Computed values

Fe8PtNi3 (P-3m1), uniaxially strained by -1.5% along [0001]
functional: EAM (force field)
total energy per atom referenced to zero strain: 1.955 meV per atom
applied uniaxial stress (σ > 0 for tension): -3.611 GPa

cubic SrTiO3 (Pm-3m), -1.2% uniaxial strain along [111]
functional: GGA-PBEsol
total energy per atom referenced to zero strain: 1.619 meV per atom
applied uniaxial stress (σ > 0 for tension): -3.595 GPa